## (101) surface of α-cristobalite SiO2 with a single-silanol density of 4.9 nm⁻², O atom (in C8H24GeO2SbSi2; bonded to C and Ge; accepting an H bond from O; one of 2 alike) of the adsorbed product of the step O-Ge(OMe)3* + Sb(SiMe3)3 → O-Ge(OMe)2(Sb(SiMe3)2)* + SiMe3(OMe) (earlier: Ge(OMe)4 binds at O-H and loses OMe as MeOH), adsorbed at an areal density of 0.61/nm²
r²SCAN ΔSCF on r²SCAN+rVV10 geometries results
remark: its lab check passed, but had no case like this; the product may have lower forms
initial-state O 1s chemical shift referenced to the substrate signal: 0.36 eV